Computed values

According to MS-PBEl, AuAg₂Sn (space group I4̄m2, No. 119) has a mean density of states in a window of roughly ±0.2 eV centred on EF of 0.212 states/eV per atom and an average Fermi velocity of 10.47 10⁵ m/s.
At the r2SCAN level, the (100) surface of Ti2Pt2Pd (space group P4/mbm) (3.6 Å film) shows a mean density of states in a window of roughly ±0.2 eV centred on EF of 1.182 states/eV per atom.
At the PBEsol level, a neutral Co vacancy in CoPtSi (space group F-43m) (24-atom cell) shows a mean density of states in a window of roughly ±0.4 eV centred on EF of 0.610 states/eV per atom.
According to r²SCAN+D3(BJ), a scandium dopant on a zirconium site (ScZr) (site 1 of 2) in HfZrSe₂Te₂ (space group P3m1, No. 156) (1/6 substitution) has a substitution energy E_sub of -0.25 eV.
At the PBEsol level, the (100) CoGe surface (space group Pnma, No. 62) (5.4 Å slab) shows an E_vac − EF of 4.81 eV.
According to r2SCAN, a neutral iridium vacancy defect (VIr) in ullmannite-type IrBiTe (48-atom simulation cell) has an avg. 1NN radial relaxation around the defect (+ outward, − inward) of 0.001 Å and a largest displacement of a host atom of 0.061 Å.
According to PET-OMat-S (machine-learned potential), the (100) Rb₂PBr₅ surface (space group I4mm, No. 107) (11.6 Å slab) has a surface energy of 0.07 J m-2.
According to HSEsol, the (101) surface of Y5PdIn4 (space group P4/mmm) (6.9 Å film) has a calculated band gap of 0.00 eV.